DFT results

amorphous InGaZnO4 (cooled at 3 K/ps), O atom (bonded to 2 In and 2 Zn; 3.59 Å from the defect) at interstitial H (charge -1; as a hydroxyl; nearest metals Zn at 2.3 Å, Zn at 2.5 Å, In at 2.6 Å, In at 2.6 Å and Ga at 3.0 Å) by LAK on r²SCAN geometries (remark: such values missed their lab check; a learned potential made the glass; it may ionize in a larger cell; metals trap two of the electrons, and in HSE06 such forms are almost never as stable as charge +1) -> quadrupole coupling C_Q of ¹⁷O -2.97 MHz